When titanium rhodium nickel boride (Ti3Rh3Ni2B) (space group P-62m) is calculated with WC (remark: doubtful: it includes the strain energy of another functional's geometry), the formation energy is -0.7 eV/atom.

We ran SCAN+rVV10 on Ga4SiGe3O14 (space group R-3m) (remark: doubtful: it includes the strain energy of another functional's geometry) and found that its formation energy is -2.0 eV/atom.